We ran HSE06 on AlCdSbS in Pmn2_1 (temperature: 300, grain: 20) and found that its lattice thermal conductivity in its best direction at 300 K by the Boltzmann equation in HSE06 is 9.42 W/(m K), its mean lattice thermal conductivity with one isotope of each element at 300 K by the Boltzmann equation in HSE06 is 8.31 W/(m K), its share of the heat-carrying phonons' scattering that is by four-phonon collisions at 300 K by the Boltzmann equation in HSE06 is 13.6 %, its free path beyond which half of the heat is carried at 300 K by the Boltzmann equation in HSE06 is 182.1 nm, its lattice thermal conductivity along a at 300 K by the Boltzmann equation in HSE06 is 9.42 W/(m K) and its lattice thermal conductivity along b at 300 K by the Boltzmann equation in HSE06 is 6.83 W/(m K).
We ran r²SCAN on a Ni5Ho2B4(110) slab in C2/m (no spin) and found that its work function is 4.01 eV.
When ZnHf3N in Cmcm (spin-orbit: if heavy) is calculated with the Boltzmann equation for a metal (on r2SCAN's electron-phonon coupling, with PBEsol's spin-orbit correction), the phonon-limited resistivity at 300 K in r2SCAN, with any correction for spin-orbit coupling is 44.17 μΩ cm, the phonon-limited resistivity at 300 K along the best direction is 24.03 μΩ cm, the ratio of the highest to the lowest resistivity by direction is 3.55, the mean free path of electrons at 300 K in r2SCAN, with any correction for spin-orbit coupling is 3.4 nm, the Drude lifetime of the electrons at 300 K in r2SCAN, with any correction for spin-orbit coupling is 7.5 fs and the resistivity at 300 K of a square wire 8 nm wide in r2SCAN, with any correction for spin-orbit coupling is 29.5 μΩ cm.
When Sn2Mg2Ba in P4/nmm is calculated with r²SCAN, the density is 4.78 g/cm³, the energy above competing phases is -26 meV/atom, the cohesive energy is 2.97 eV/atom and the states at Fermi level is 0.17 per eV per atom.
When Ca3Ga3TaSi2O14 in P321 is calculated with G₀W₀@r2SCAN, with spin-orbit coupling where it matters, averaged at 300 K, over all directions, the mean hole mass by G0W0 is 2.50 mₑ.
When TiCa2O4 in Pbca is calculated with HSE06, the formation energy is -3.18 eV per atom.
We ran r²SCAN on hexagonal Laves phase Ru2Sc and found that its spread of the superconducting gap over the Fermi surface in r2SCAN, with any correction for spin-orbit coupling is 57 %, its London penetration depth without defects in r2SCAN, with any correction for spin-orbit coupling is 65 nm, its coherence length without defects in r2SCAN, with any correction for spin-orbit coupling is 27 nm, its product of λ and the phonons' mean square energy in r2SCAN, with any correction for spin-orbit coupling is 270 meV² and its logarithmic mean energy of the phonons that couple is 15.7 meV.
When InGeSe in R-3m is calculated with r2SCAN+rVV10, the lattice thermal conductivity in its best direction at 300 K by the Boltzmann equation in r2SCAN is 16.17 W/(m K).